First-principles data

Compound, Case, Theory, Remark, Result
"alpha-cristobalite SiO₂ (101) surface, single silanol coverage 4.9 /nm²", "reaction O-H* + SiMe3Cl + NMe3 → O-SiMe3* + NMe3·HCl (first ligand exchange), 1.63 nm² cell", r2SCAN+rVV10, the relay never takes the proton, d(Si–O) at the TS (bond formed) 2.02 Å; d(O–H) at the TS (bond cleaved) 0.99 Å; d(Si–Cl) at the TS (bond cleaved) 2.64 Å; lower bound on ν_imag at the transition state 155 1/cm
"Cl-Si(100) surface (2×1, 1 Cl on each dimer atom)", "etch step (*Si)2(*SiCl)SiCl + H2O(g) → (*Si)2SiCl(OH) + *SiHCl (H2O breaking the Si-Si dimer bond), 1.18 nm² cell", r2SCAN+rVV10, -, Si-O distance at the transition state (a bond that the reaction forms) 1.79 Å; Si-H distance at the transition state (a bond that the reaction forms) 1.89 Å; scissile O–H bond length in the transition structure 1.11 Å; scissile Si–Si bond length in the transition-state geometry 3.19 Å; lower bound on the magnitude of the TS imaginary frequency 657 1/cm